{"formula": "Sc4Hf2C5", "sg": "C2/m", "xc": "GGA-PBEsol", "compression modulus [GPa]": 140}
{"formula": "LiSr2TaN3F", "sg": "Pbca", "xc": "r²SCAN", "compression modulus [GPa]": 86}
{"formula": "ScIr2Si2", "sg": "I4/mmm", "xc": "r²SCAN", "compression modulus [GPa]": 201}
{"formula": "B2 MnNi", "xc": "r²SCAN", "compression modulus [GPa]": 151}
{"formula": "Fe3NiSi4", "sg": "R3", "xc": "GGA-PBEsol", "compression modulus [GPa]": 229}
{"formula": "K2NaLa2V3O12", "sg": "C2/c", "xc": "r²SCAN", "compression modulus [GPa]": 41}
{"formula": "Ti16O31", "sg": "C2/m", "xc": "r²SCAN", "compression modulus [GPa]": 175}
{"formula": "Sr3Ga2As2S2", "sg": "R-3m", "xc": "r²SCAN", "compression modulus [GPa]": 55}
{"formula": "CaLaPd2", "sg": "Pmc2_1", "xc": "r²SCAN", "compression modulus [GPa]": 64}
{"formula": "Th3Os4Si4", "sg": "I-43m", "xc": "r²SCAN", "compression modulus [GPa]": 185}
{"formula": "NaBi", "sg": "P4/mmm", "xc": "r²SCAN", "compression modulus [GPa]": 32}
{"formula": "Sn3O4 (tritin tetroxide)", "sg": "Pbcn", "xc": "r2SCAN+rVV10", "compression modulus [GPa]": 43}